Computed values

Within DFT (r2SCAN), Sn<sub>3</sub>Sc<sub>5</sub>P (P6<sub>3</sub>/mcm) is found to have a states at Fermi level with spin-orbit coupling of 0.37 per eV per atom.

Zn<sub>2</sub>AgPd<sub>3</sub>Mg<sub>3</sub> (P-62m) was studied in DFT (r2SCAN), where its quadrupole coupling size (Zn) equals 5.64 MHz and its highest NQR line (Zn) equals 1.69 MHz.

GaPt<sub>7</sub>Sr<sub>2</sub>P<sub>3</sub> (I-4m2) was studied in DFT (r2SCAN), where its permittivity at 633 nm (ε1) equals -2.5 and its permittivity at 633 nm (ε2) equals 20.

Within r2SCAN shifted to the HSE06 gap + spin-orbit coupling, TlRb<sub>5</sub>I<sub>6</sub> (C2/m) is found to have a refractive index at long wavelengths of 1.80, an electronic permittivity of 3.26, a refractive index at 589 nm of 1.86, a birefringence at long wavelengths of 0.001, a birefringence at 589 nm of 0.001 and a Abbe number of 18.

Within DFT (r2SCAN), PdY<sub>3</sub>O (Cmcm) is found to have an energy of formation of -1.61 eV/atom.

Within DFT (r2SCAN), Sc4Ni3 (C2/m) is found to have a reflectance (450 nm) of 44 %, a reflectance (550 nm) of 49 %, a reflectance (633 nm) of 49 % and a reflectance (650 nm) of 49 %.

Within DFT (r2SCAN), Ag<sub>2</sub>Ba<sub>2</sub>F<sub>7</sub> (C2/m) is found to have an electrons per atom (filled shells, Ag 4d) of 9.6, a band centre from the valence band top (filled shells, Ag 4d) of -1.92 eV, an electrons per atom (filled shells, Ba 5p) of 5.9, a band centre from the valence band top (filled shells, Ba 5p) of -10.41 eV, an electrons per atom (filled shells, F 2p) of 5.8 and a band centre from the valence band top (filled shells, F 2p) of -3.05 eV.

Within DFT (r2SCAN), Y4O4Te3 (Amm2) is found to have an electrons per atom (filled shells, Y 4d) of 1.3, a band centre from the valence band top (filled shells, Y 4d) of -4.82 eV, an electrons per atom (filled shells, O 2p) of 4.9, a band centre from the valence band top (filled shells, O 2p) of -4.91 eV, an electrons per atom (filled shells, Te 5s) of 1.8 and a band centre from the valence band top (filled shells, Te 5s) of -11.77 eV.

Sr3CaSe4 (Cmmm) was studied in hybrid DFT (HSE06), where its computed band gap equals 3.02 eV.

Ba2Sn3Bi4 (P-1) was studied in r2SCAN+rVV10, where its elastic constant (C45) equals 0.0 GPa, its elastic constant (C46) equals 0.0 GPa and its elastic constant (C56) equals 0.9 GPa.

Within DFT (r2SCAN), Sc<sub>3</sub>MgY<sub>3</sub>S<sub>8</sub> (R-3m) is found to have a plasma frequency of 4.13 eV, a rms Fermi velocity of 7.06 ×10⁵ m/s, a resistivity times mean free path of 21.7 ×10⁻¹⁶ Ω m², a lowest plasma frequency of 4.03 eV, a highest plasma frequency of 4.17 eV and a resistivity times mean free path along best axis of 21.3 ×10⁻¹⁶ Ω m².

Within r2SCAN+rVV10, Ba12Ga3O4 (Im-3) is found to have a quadrupole coupling size (Ga) of 9.01 MHz, a highest NQR line (Ga) of 4.65 MHz, a field gradient Vzz (O) of 0.48 ×10²¹ V/m², a field gradient's asymmetry (O) of 0.00, a quadrupole coupling size (O) of 0.297 MHz and a highest NQR line (O) of 0.089 MHz.

Au<sub>2</sub>Mg<sub>4</sub>Ca (P4<sub>2</sub>/mnm) was studied in DFT (r2SCAN), where its unscreened plasma energy of free electrons equals 5.03 eV, its least unscreened plasma energy over polarisations equals 4.55 eV, its lowest plasmon equals 9.14 eV, its plasmonic quality −ε1/ε2 at 633 nm equals 1.3, its sunlight absorbed by an opaque piece equals 23 % and its daylight through a 10 nm film equals 28 %.

Pt<sub>2</sub>MoGeSi<sub>2</sub> (Pmc2<sub>1</sub>) was studied in DFT (r2SCAN), where its reflectance (450 nm) equals 45 %, its reflectance (550 nm) equals 44 %, its reflectance (633 nm) equals 47 % and its reflectance (650 nm) equals 47 %.

Within DFT (r2SCAN), Cs2KAm2Si4O14 (Cmmm) is found to have a mean Bader basin volume (Cs) of 35.7 Å³, a mean Bader basin volume (K) of 17.7 Å³, a mean Bader basin volume (Am) of 15.3 Å³, a mean Bader basin volume (Si) of 2.8 Å³ and a mean Bader basin volume (O) of 17.0 Å³.

NbOF3 (Immm) was studied in r2SCAN+rVV10 shifted to the HSE06 gap, where its onset of direct absorption at 1 per μm equals 3.96 eV, its computed onset above band gap equals 0.13 eV, its onset of direct absorption at 10 per μm equals 4.04 eV, its direct absorption at 589 nm equals 0.00 per μm and its efficiency of an ideal solar cell 0.5 μm thick by direct absorption equals 0.0 %.